Calculated properties

| Crystal | Symmetry | Case | Theory | Remark | Result |
|---|---|---|---|---|---|
| hafnium dioxide | - | recoiling Hf atom, m-phase baddeleyite, axes a < b < c, monoclinic angle 99°, bound to 7 O, 192-atom cell, 0 K, struck atom sent about 3° off [-100], 46° away from pointing at a bonded neighbour, impact parameter 0.9 Å relative to the O atom 3.4 Å in front, one simulation at a recoil energy of 46.9 eV | r²SCAN molecular dynamics | - | number of vacant Hf sites left 1; number of vacant O sites left 0.00; number of atoms left out of place (interstitial, shifted or on another element's site) 2; number of atoms that took a like atom's site 0.00; final distance of the struck atom from its site 4.4 Å |
| amorphous indium zinc oxide with an atomic In:Zn ratio of 2:1 | - | O atom (bonded to 2 In and 2 Zn at 1.96 to 2.30 Å), non-defective cell, melt-quench realization 8 | DFT (r2SCAN) | such values missed their lab check; a learned potential made the glass | quadrupole coupling C_Q of ¹⁷O 1.89 MHz; field-gradient asymmetry η 0.83 |
| N-adsorbed Mo(211) (θ = 8.3 N/nm², initially adsorbate-free surface) | - | lateral cell area of 0.97 nm² | r²SCAN+rVV10 | a rebuilt layer, which a real surface needn't reach; r2SCAN+rVV10's magnetism here may be an artefact | mean Bader charge (added N bonded to 3 Mo) -1.25 e; mean N-Mo bond length (added N bonded to 3 Mo) 1.977 Å |
| wurtzite AlN | P63mc | Ca on Al's site next to interstitial H, charge +1, spin 1/2, about C1 symmetry, nucleus: Ca with 5 N at 2.17 to 2.86 Å, part of the defect, 2.24 Å from the atom with the most spin | hybrid DFT (HSE06) | the isotropic part lacks core polarization | principal ⁴³Ca hyperfine value (smallest in size) -16.9 MHz; principal ⁴³Ca hyperfine value (middle in size) -17.0 MHz; principal ⁴³Ca hyperfine value (largest in size) -37.5 MHz |